Simulation summary

[r2SCAN+rVV10] lead(111) on zirconia(−111) (baddeleyite structure) (remark: this method failed a lab check: a work of adhesion's change between two substrates): work of interfacial separation per unit area = 0.470 J/m^2, work of adhesion W_ad (at most 2γ_metal) = 0.469 J/m^2, contact angle = 89.6 deg
[r2SCAN+rVV10] 4H-CdBr2(0001) [4H polytype] on α-SrBr2(100): interface separation energy = 0.206 J/m^2, closest atomic contact across the interface = 3.43 Å, potential step due to the interface dipole = -0.594 eV